DFT results

PET-OMat-S (machine-learned potential) predicts that Sc$_2$LuAlO$_6$ [No. 187] (-1.5% uniaxial strain along [0001]) has a volume per atom of 12.1 Å^3/atom.